reactant complex of the gas-phase protolysis Sc(Me-amd)Cp2 + HCl → Sc(Me-amd)CpCl + CpH, singlet; Me-amd: N,N'-dimethylacetamidinate by ωB97X-D3(BJ) → separation of the hydrogen and carbon atoms between which the reaction forms a bond 2.93 Å, H-C MBO (bond formed on reaction) 0.00
Al(CH3)2F* → Al(CH3)2* + F* over the clean Al-terminated D023-ZrAl3(110) surface by harmonic transition-state theory on r²SCAN+rVV10//rev-vdW-DF2 (remark: the same calculation in rev-vdW-DF2 missed its lab check on barriers) → log10(k1/s⁻¹), forward step, T = 200 °C 7.3, log10(k1/s⁻¹), forward step, T = 300 °C 8.4, log10(k1/s⁻¹), forward step, T = 400 °C 9.1, log10 of the site-normalized backward rate constant in s⁻¹ at unit coverages, 300 °C 10.5, reactive sticking coefficient at 300 °C (log10) 0.0
a-Al2O3/β-Ga2O3(-201), Ga atom (bonded to 5 O at 1.90 to 2.04 Å; 2.2 Å from the defect's centre; 2.3 Å into the β-Ga2O3 from the interface) at an O vacancy (charge +2; 0.8 Å into the β-Ga2O3 from the interface) in a stack by r²SCAN ΔSCF on HSE06 geometries (remark: atoms' shifts narrowly missed their lab check; one small model of the interface; the glass has partly ordered; includes a wider rearrangement of the stack) → EB(Ga 2p, with defect) − EB(Ga 2p, same atom without defect) 0.89 eV
anatase titania, Fe replacing Ti, spin-polarized, total moment 5 μB at charge state -1 and 4 μB at charge state -2 by DD-r²SCAN + one-dimensional multiphonon theory with HSE06 coupling (remark: from an extrapolated curve; such values missed their lab check badly, and real capture can be far faster) → direct MPE electron capture cross section at room temperature (initial charge -1) 6.7e-16 cm²
clean Ta(110), N atom (in C6H14NSi; bonded to 2 C and Si) of reacted SiH3(NiPr2) (split into C6H14NSi (on Ta) and 3 × H (on Ta)), areal coverage of 0.81 per square nanometer by RPBE ΔSCF on r²SCAN+rVV10 geometries (remark: not checked against measurements; other products may be lower) → ΔBE(N 1s) vs. N bonded to 2 C and Si in SiH3(NiPr2)(g) (adsorbate-free surface work function added) -1.37 eV
amorphous indium-zinc oxide (2:1 In:Zn), O atom (bonded to 2 In and 2 Zn; 3.24 Å from the defect) at an O vacancy (charge +2; the missing O was bonded to 3 In; nearest metals In at 2.3 Å, In at 2.7 Å, In at 2.8 Å, Zn at 2.9 Å and Zn at 3.0 Å) by LAK on r²SCAN geometries (remark: such values missed their lab check; a learned potential made the glass; includes a lasting rearrangement of the glass) → electric quadrupole coupling constant C_Q of the O-17 nucleus 0.98 MHz
clean RuAl(110) surface, ordered monolayer of the amine C10H6F17N (R-NH2 → RNH2*, R = 1H,1H,2H,2H-perfluorodecyl), 2.66 molecules per square nanometre, with 1 in the computational cell by optB88-vdW on rev-vdW-DF2 geometries (remark: not checked against measurements; r2SCAN+rVV10's magnetism here may be an artefact; noisy by about 0.05 eV) → WF of the uncoated surface 4.91 eV
acac_ad + H2O_ad → Hacac_ad + OH_ad on the (100) surface of Rh, Hacac: acetylacetone (enol), acac: acetylacetonate by RPBE//rev-vdW-DF2 → Ea relative to separately adsorbed reactants 0.52 eV
elementary step HCOOH* → HCOO* + H* on EtCp-covered Ru(10-15) (1.8 EtCp nm⁻²), cell cross-section 1.69 nm^2 by harmonic transition-state theory on optB88-vdW//rev-vdW-DF2 (remark: the same calculation in rev-vdW-DF2 missed its lab check on clean surfaces' barriers; an adsorbed state may be short-lived) → log10(k1/s⁻¹), forward step, T = 200 °C 10.5, log10(k1/s⁻¹), forward step, T = 300 °C 11.1, log10(k1/s⁻¹), forward step, T = 400 °C 11.4
ordered Hf0.5Zr0.5O2 (space group Pc), Ti replacing Hf next to Y replacing Hf, polar orthorhombic phase, Hf and Zr in alternate (001) planes, charge 0, spin 1/2, about C1 symmetry, nucleus: Zr with 7 O at 2.03 to 2.29 Å, 2.27 Å from the atom with the most spin by DD-PBE0 on HSE06 geometries (remark: hardly checked against measurements for such a metal; a lower, rearranged state exists; the isotropic part is numerically unsure by about 3 MHz; the isotropic part lacks core polarization) → isotropic component of the ⁹¹Zr hyperfine tensor 4.83 MHz
cluster of 4 Au atoms on α-cristobalite SiO2(101) terminated by 2.4 OSi(CH3)3 and 2.4 OH groups per square nanometer, lowest-energy structure found, unreacted with the surface by PBEsol (remark: the same calculation in r2SCAN+rVV10 missed its lab check; may include a change of the surface itself; an atom lies within the surface; a cluster changed between flat and heaped in this method; the flat form isn't level) → energy gain per atom on clustering of isolated adatoms (positive if clustering is favourable) 1.72 eV, detachment energy of one atom to an isolated adatom 2.69 eV, E_form per atom (vs. bulk metal) 1.59 eV, average energy per atom needed to remove all atoms of the cluster from the surface to vacuum as free atoms 2.14 eV, reaction energy for dissociation into adsorbed fragments of 2 and 2 atoms 0.32 eV
Pt2Al3 (space group P-3m1), interstitial N next to a vacancy of Al, vacancy on the 1a Al site by r2SCAN (remark: not checked against measurements; a lower pair with a displaced host atom isn't counted; only metastable, as the same atoms are lower as a pair) → relative formation energy of N (most stable site = 0) under extreme Pt-rich conditions, at which a native defect forms at no energy cost 0.81 eV, relative formation energy of N (most stable site = 0) under extreme Al-rich conditions, at which a native defect forms at no energy cost 4.54 eV, formation energy relative to the most stable N site, at the midpoint of the chemical potential range 2.38 eV
otherwise H-terminated diamond(111), reaction NH2* → NH* + H* (decomposition of an adsorbed fragment; the group's H moves to a surface C atom that is two bonds from its site) at two neighbouring top atoms (C-NH2 and bare C), slab area 0.88 nm² per cell by rev-vdW-DF2//r²SCAN+rVV10 (remark: r2SCAN+rVV10 missed its lab check on barriers) → Ea 1.18 eV, reverse barrier 1.15 eV
monoclinic ZrO2 (space group P21/c), Ga on Zr's site next to Ti on Zr's site, charge 0, spin 1/2, about C1 symmetry, nucleus: Ti with 7 O at 1.85 to 2.48 Å, part of the defect, 1.96 Å from the atom with the most spin by r²SCAN on HSE06 geometries (remark: transition-metal guests' couplings missed their lab check; a lower, rearranged state exists; the orbital term is left out, and may be large; in a test radical the isotropic part was over 25% off the all-electron value) → A_dip(⁴⁷Ti) (A∥ = A_iso + 2A_dip) 0.19 MHz
hexagonal lanthana (space group P-3m1), F replacing O next to a vacant O site, charge -2, spin 3/2, on the O site with 6 La at a mean 2.73 Å and the O site with 4 La at a mean 2.39 Å, about Cs symmetry, nucleus: O with 4 La at 2.35 to 2.46 Å, 5.98 Å from the atom with the most spin by HSE06 (remark: the ground state is unsure) → p-projected spin magnetization within the atom's PAW sphere 0.003 electrons
amorphous Ga-Zn oxide (Ga:Zn = 5:1), O vacancy holding one H (charge -1; with two electrons trapped on metals) by r2SCAN (remark: not checked against measurements; a learned potential made the glass; without the cell's charged background, about 0.2 eV higher per unit of positive charge; with the core hole its sign may differ; some sites include a lasting rearrangement of the glass) → initial-state O 1s binding energy shift (averaged over O atoms within 4 Å of the defect, relative to the same atoms in the defect-free structure, mean of 27 sites) -0.14 eV, initial-state O 1s core-electron binding energy shift (ΔCEBE) from the same atoms in the defect-free host, averaged over O within 4 Å of the defect, minimum of 27 sites sampled -0.27 eV, highest of 27 per-site averages of the initial-state O 1s XPS binding energy shift for oxygen within 4 Å of the defect, with respect to the same atoms in its absence 0.02 eV
free-standing α-Ga2O3(10-10) slab (corundum, R-3c) with 10 cation layers, hkl in the 5.0 × 5.0 × 13.4 Å cell setting, 7 H2O/67 Å² adsorbed on each face by r²SCAN+rVV10 (remark: not checked against measurements) → E_rel (ref. bulk β C2/m + free H2O, T = 0 K) -102.7 meV per cation, polymorph energy difference, parent bulk minus β (C2/m) -1.3 meV per cation
SiHI2–H bond-breaking step SiH2I2* → SiHI2* + H* on Si-terminated NbSi2(10-12) with 7.8 CH3O nm⁻² preadsorbed, cell cross-section 1.53 nm^2 by r²SCAN+rVV10//rev-vdW-DF2 (remark: not checked against measurements; the surface itself rearranges; it may split as it lands; includes a transfer of charge that depends on the cell, and is probably overstated) → energy change of the surface reaction, each species adsorbed on its own 0.54 eV
diamond cubic Si (space group Fd-3m), Se on Si's site next to Sn on Si's site, charge +1, spin 1/2, about C3v symmetry, nucleus: Si with 4 Si at 2.35 to 2.36 Å, 5.81 Å from the atom with the most spin, mean of 3 alike by DD-PBE0 on HSE06 geometries (remark: probably depends on the cell's size; the isotropic part lacks core polarization) → ²⁹Si isotropic hyperfine coupling constant -14.2 MHz, anisotropic ²⁹Si hyperfine constant b (A∥ = a + 2b) -0.36 MHz
SiO2/Si0.75Ge0.25(001) stack with the Si0.75Ge0.25 coherently strained to silicon, Si atom (bonded to 2 Si at 2.31 to 2.34 Å and 1 Ge at 2.44 Å; 0.0 Å from the defect's centre; 0.7 Å into the Si0.75Ge0.25 from the interface) at a Si dangling bond (backed by two Si and one Ge, a centre of the Pb family) (charge -1; 0.7 Å into the Si0.75Ge0.25 from the interface) in a stack by r²SCAN ΔSCF on HSE06 geometries (remark: atoms' shifts narrowly missed their lab check; one small model of the interface; the alloy is an ordered stand-in; the frozen core made Si's shifts 12% too large in test molecules) → Si 2p binding energy minus its average over interior sites of the Si0.75Ge0.25 without the defect -1.42 eV
Ni(111) + adatom, reaction Ni* + 2 HCl(g) + PMe3(g) → NiCl2(PMe3)(g) + H2(g) at the added Ni atom (originally bonded to 3 Ni), 1.30 nm^2 surface supercell by r²SCAN+rVV10 (remark: not checked against measurements; a structure isn't fully relaxed; another spin state is close in energy) → overall ΔE per removed atom -1.94 eV
amorphous gallium-zinc oxide (1:5 Ga:Zn), O atom (bonded to 1 Ga and 3 Zn; 3.23 Å from the defect) at an O vacancy holding two H (charge +2; as one H on metal and a hydroxyl; the missing O was bonded to 4 Zn; nearest metals Zn at 1.9 Å, Zn at 2.0 Å, Zn at 2.4 Å, Zn at 2.7 Å and Zn at 3.5 Å) by HSE06 on r²SCAN geometries (remark: such values missed their lab check; a learned potential made the glass) → electric quadrupole coupling constant C_Q of the O-17 nucleus 1.65 MHz
gaseous CF3CH=CHF, name: (E)-1,3,3,3-tetrafluoropropene by binary-encounter-Bethe (BEB) theory on G0W0 levels//ωB97X-D3(BJ) (remark: not checked against measurements) → σ_ion (total, electron impact, 100 eV) 10.1 Å², σ_ion (total, electron impact, 200 eV) 9.07 Å², σ_ion (total, electron impact, 500 eV) 5.90 Å², σ_ion (total, electron impact, 1000 eV) 3.74 Å²
CH3CCH adsorbed on Al-terminated NiAl(100) by rev-vdW-DF2 → minimum adsorbate–surface C–Al distance 2.05 Å, r_max(C–H), adsorbate-internal bonds 1.11 Å, maximum C–C bond distance in the adsorbate 1.52 Å
CoCl2(10-14) slab with one more CoCl2 unit, reaction Co(HCOO)* + Cl* → CoCl(HCOO)(g) at the added Co atom (originally bonded to 4 Cl), 1.49 nm^2 surface supercell by HSE06-D3(BJ)//r²SCAN+rVV10 (remark: not checked against measurements) → E_des(etch product) 1.75 eV
amorphous phase of In-Ga-Zn-O with 2:1:2 cation stoichiometry, In atom (bonded to 6 O at 2.10 to 2.24 Å), defect-free, melt-quenched sample 5 by HSE06 on r²SCAN geometries (remark: such values missed their lab check, which had only other elements; a learned potential made the glass) → indium-115 quadrupolar coupling C_Q 142 MHz
H-covered InN(0001), reaction InCH3(g) + H* → InH(CH3)* (insertion in a surface bond) at a surface In atom, H on three top atoms in four, 1.30 nm² cell by r²SCAN+rVV10 → change in zero-point energy on adsorption, before reaction 0.09 eV
the gas-phase dissociative ionization e⁻ + NbCl5(NMe3) → NbCl4(NMe3) + Cl⁺ + 2 e⁻ by B2GP-PLYP-D3(BJ)//ωB97X-D3(BJ) (remark: not checked against measurements) → thermodynamic threshold energy at 0 K 15.76 eV
rhombohedral BaTiO3 (space group R3m), Be on Ba's site by HSE06 → shortest Be–O separation, defect charge +2 1.54 Å, displacement of Be from the lattice site in charge state +2 1.45 Å, shortest Be–O separation, defect charge 0 1.56 Å, displacement of Be from the lattice site in charge state 0 1.55 Å
amorphous phase of In-Ga-Zn-O with 1:2:1 cation stoichiometry, O atom (bonded to 1 In, 2 Ga and 1 Zn; 2.96 Å from the defect) at an O vacancy with one H 3.3 Å away (charge -1; as H on metal; the missing O was bonded to 2 Ga and 1 Zn; the metals nearest to the vacant site are In at 1.5 Å, Ga at 1.8 Å, Zn at 2.1 Å, In at 3.2 Å and Ga at 3.3 Å) by r2SCAN (remark: such values missed their lab check; a learned potential made the glass; metals trap two of the electrons, and in HSE06 such forms are almost never as stable as charge +1) → electric quadrupole coupling constant C_Q of the O-17 nucleus 1.55 MHz, EFG asymmetry parameter η 0.56
wurtzite ZnO doped with Zr (4.17% of cation sites), charge-compensated by cation vacancies (4.17% of cation sites), fully relaxed, single Zn44Zr2O48 SQS by LDA (remark: the same calculation in r2SCAN+rVV10 missed its lab check) → electronic dielectric constant in the basal plane 4.85, optical dielectric constant along the c-axis 4.92
monoclinic (P21/c) ZrO2 with Y on 3.12% of the cation sites and Cl on 1.56% of the anion sites, stress-free, one quasi-random Zr31YO63Cl cell by LDA (remark: not checked against measurements) → average high-frequency dielectric constant ε∞ 5.32